Computed values

Task: estimate the r2SCAN+SOC result for Y2TiInN (P4/mmm) (lattice parameters set to Y2HfInN values).
Answer: net moment 0.34 μB per atom

Task: estimate the LDA result for Co3Ag2Cu3 (P3m1).
Answer: net moment 0.59 μB per atom

Q: What does HSE06 give for LiFeCl6 (P-1) (lattice parameters set to LiRuCl6 values)?
A: The net moment is 0.00 μB per atom.

Task: estimate the r2SCAN+SOC result for Ni4MnGe3 (Im-3m) (remark: not the ground state).
Answer: net moment 0.56 μB per atom

Task: estimate the PBEsol+SOC result for MoTeS4 (P2/m) (ε_biax = +3% in the (100) plane, all other strains zero).
Answer: net moment 0.32 μB per atom

Q: What does optB88-vdW give for CrIr3 (P2/m) (remark: not the ground state)?
A: The net moment is 0.00 μB per atom.

Task: estimate the HSEsol result for Co4N (Pm-3m) (remark: doubtful: the cells may be in different spin or electronic states, so their differences needn't come from the stated change).
Answer: net moment 1.42 μB per atom

Task: estimate the HSE06 result for CaRuPb2O6 (R-3).
Answer: net moment 0.20 μB per atom

Task: estimate the TM result for Fe5Al4Si (P4/mmm) (ε_biax = +3% in the (110) plane, all other strains zero).
Answer: net moment 0.20 μB per atom

Q: What does SOGGA give for ZrTiCl6 (Fm-3m) (remark: not the ground state)?
A: The net moment is 0.25 μB per atom.

Q: What does r²SCAN give for MgVO3 (Cmcm) (-2% [001] uniaxial strain)?
A: The net moment is 0.20 μB per atom.

Q: What does PBEsol give for Ta2AlCo5 (C222) (+2.4% uniaxial strain along [100])?
A: The net moment is 0.22 μB per atom.

Q: What does AM05 give for Ba2OsBiO6 (R-3) (at 3 GPa) (remark: not the ground state)?
A: The net moment is 0.30 μB per atom.

Q: What does TASK give for VWSe2Te2 (P-6m2)?
A: The net moment is 0.17 μB per atom.

Q: What does vdW-DF-C09 give for CoC2N2S2 (P-1)?
A: The net moment is 0.00 μB per atom.

Task: estimate the HSE06 result for stannite-type Cu2MnGeSe4.
Answer: net moment 0.62 μB per atom

Q: What does PBEsol0 give for La2CrMoO8 (C2)?
A: The net moment is 0.17 μB per atom.

Q: What does LDA+U give for NaBVO4 (I-4)?
A: The net moment is 0.14 μB per atom.

Task: estimate the HSE06 result for Co2AlSi (Immm).
Answer: net moment 0.36 μB per atom

Task: estimate the HSE06 result for Mn5S4Se (Cm) (remark: not the ground state).
Answer: net moment 2.50 μB per atom

Task: estimate the PBEsol result for NiSn (P63/mmc) (lattice parameters set to IrSn values).
Answer: net moment 0.00 μB per atom

Task: estimate the LDA result for Ba2CoO3 (Immm).
Answer: net moment 0.27 μB per atom

Task: estimate the PBEsol result for MnIn (Pm-3m) (remark: not the ground state).
Answer: net moment 0.00 μB per atom

Task: estimate the r2SCAN+rVV10 result for Hf3V2In (Cmmm).
Answer: net moment 0.82 μB per atom